{"formula": "Ti₃CN₂", "sg": "C2/c, No. 15", "xc": "MACE-MPA-0 (machine-learned potential)", "bulk modulus [GPa]": 284}
{"formula": "PtNiZn₂", "sg": "Pmmm, No. 47", "xc": "PBEsol", "bulk modulus [GPa]": 186}
{"formula": "W₂Mo₅", "sg": "C2/m, No. 12", "xc": "SevenNet-l3i5 (machine-learned potential)", "bulk modulus [GPa]": 282}
{"formula": "RhCo", "sg": "P6₃/mmc, No. 194", "xc": "MACE-MPA-0 (machine-learned potential)", "bulk modulus [GPa]": 226}